Computed values

Task: estimate the rVV10 result for a sulfur substitutional on chlorine in Cl₂CrF [Immm] (on 1 of 16 sublattice sites).
Answer: M_tot per cell 1 Bohr magnetons and largest local spin magnetic moment μ_spin 2.450 Bohr magnetons

Q: What does GW (G0W0 from r2SCAN) give for As₂Cs₂P [Fmmm]?
A: The calculated E_gap is 1.7 eV.

Task: estimate the PET-MAD-S 1.6+D3(BJ) (machine-learned potential) result for a mercury substitutional on gallium (site 1 of 2) in GaIn₂Sb₃ [P3m1] (on 1 of 8 sublattice sites).
Answer: substitution energy E_sub 0.7 eV

Q: What does r2SCAN give for a (112̄0)-oriented surface of RhRu₅ [P6̄m2] (slab thickness = 4.0 Å)?
A: The WF is 4.4 eV.

Task: estimate the rev-vdW-DF2 result for a (110)-oriented film of Cu₂Hf₃Rh (roughly 9 Å in thickness, a {110} face of the cubic parent, outermost copper substituted with gold).
Answer: electronic density of states near the Fermi level (within about 0.2 eV) 0.869 states/eV per atom

Q: What does r2SCAN+rVV10 give for a sheet of alpha-TiCl3 [R-3] (1 layer)?
A: The magnetization M is 0.2 μB/atom.

Task: estimate the PBEsol result for the (100) surface of Pb3SeTe2 [Pmmn] (4.5 Å film).
Answer: electron affinity 3.6 eV

Q: What does PBEsol+DMFT give for a carbon substitutional on nitrogen (next to 2 Ti and 4 Zr) in HfN₆TiZr₄ [Pm] (on 1 of 12 sublattice sites)?
A: The largest screened d-shell local moment in the paramagnetic phase is 0.094 Bohr magnetons and the largest instantaneous d-electron local moment is 1.426 Bohr magnetons.

Task: estimate the r2SCAN result for an indium substitutional on magnesium in CuGaMg₄ [I422] (on 1 of 16 sublattice sites).
Answer: electronic density of states near the Fermi level (within about 0.4 eV) 0.351 states/eV per atom

Task: estimate the HSE06 result for a (100)-oriented surface of Ba₂CdSb₂ [Cmc2₁] (slab thickness = 4.9 Å).
Answer: electron affinity 1.4 eV

Q: What does WC give for AuCd-type MoPt?
A: The electronic density of states near the Fermi level (within about 0.4 eV) is 0.694 states/eV per atom.

Task: estimate the HSE06 result for a barium substitutional on rubidium in AcO₆OsRb₂ [Fm3̄m] (on 1 of 8 sublattice sites).
Answer: electronic density of states near the Fermi level (within about 0.4 eV) 0.488 states/eV per atom